Task: estimate the r2SCAN on HSE06 geometries result for the Rh_Si defect in β-Si₃N₄ (charge -1, spin 1, about C1 symmetry, nucleus: N with 2 Si at 1.65 to 1.66 Å and 1 Rh at 2.05 Å, 2.05 Å from the atom with the most spin) (remark: in a test radical the isotropic part was over 25% off the all-electron value).
Answer: isotropic hyperfine parameter A_iso of ¹⁴N 16.6 MHz and ¹⁴N anisotropic hyperfine constant b (A∥ = a + 2b) 3.59 MHz

Task: estimate the DD-PBE0 on HSE06 geometries result for the Ni_B defect in zincblende BN (charge +1, spin 1, about Cs symmetry, nucleus: N with 3 B at 1.53 to 1.57 Å and 1 Ni at 1.77 Å, 1.77 Å from the atom with the most spin, mean of 2 alike).
Answer: isotropic hyperfine parameter A_iso of ¹⁴N 7.73 MHz, ¹⁴N anisotropic hyperfine constant b (A∥ = a + 2b) 5.98 MHz, ¹⁴N quadrupole coupling constant e²qQ/h 0.87 MHz and local spin population from Voronoi analysis 0.206 electrons

Task: estimate the r2SCAN on HSE06 geometries result for Li_Al-Li_Al in AlN (charge -1, spin 1/2, about C1 symmetry, nucleus: N with 1 N at 1.40 Å, 2 Al at 1.93 to 1.94 Å and 1 Li at 2.03 Å, 1.4 Å from the atom with the most spin) (remark: the ground state is unsure; in a test radical the isotropic part was over 25% off the all-electron value).
Answer: isotropic hyperfine parameter A_iso of ¹⁴N 24.2 MHz and ¹⁴N anisotropic hyperfine constant b (A∥ = a + 2b) 19.6 MHz

Q: What does DD-PBE0 on HSE06 geometries give for Mn_Ga-P_N in GaN (charge +1, spin 3/2, about Cs symmetry, nucleus: N with 1 Mn at 1.89 Å and 3 Ga at 1.98 to 1.99 Å, 1.89 Å from the atom with the most spin)?
A: The isotropic hyperfine parameter A_iso of ¹⁴N is -3.71 MHz, the ¹⁴N anisotropic hyperfine constant b (A∥ = a + 2b) is -2.35 MHz, the ¹⁴N quadrupole coupling constant e²qQ/h is 1.03 MHz and the local spin population from Voronoi analysis is -0.060 electrons.